Formula  Case  Functional  Strain energy [meV/atom]  Direction-averaged in-plane stress σ_ip (positive for tension) [GPa]
chalcopyrite SnCdAs2  under biaxial strain of +3% in the (001) plane  DFT-r2SCAN  9.973  1.878